Simulation summary

1. low-density a-InGaZnO4 model with ρ = 5.24 g·cm⁻³, Ga atom (neighbours O at 1.82, 1.84 and 1.90 Å; H at 1.56 Å; nearest metal Zn at 3.09 Å; 1.56 Å from the defect) at interstitial H (charge -1; as H on metal; nearest metals Ga at 1.6 Å, Zn at 3.1 Å, Zn at 3.2 Å, Ga at 3.2 Å and Zn at 3.3 Å): HSE06 ΔSCF on r2SCAN geometries (remark: not checked against measurements; a learned potential made the glass; usually not the lowest form at this charge; without the cell's charged background, about 0.2 eV higher per unit of positive charge) Ga 2p binding energy relative to the average for gallium in the defect-free film -0.64 eV